Simulation summary

crystal & system & theory & nearest Co neighbor distance of the As solute [Å] & nearest Si neighbor distance of the As solute [Å] & net Bader charge of the As solute [e] & atomic volume of the As solute (Voronoi) [Å³] \\
\hline
As substituting for Si at the Σ3 (112)[1-10] symmetric tilt grain boundary in fluorite CoSi2 & most stable site, one solute atom per 1.04 nm² & r2SCAN & 2.29 & 2.59 & -0.27 & 16.6 \\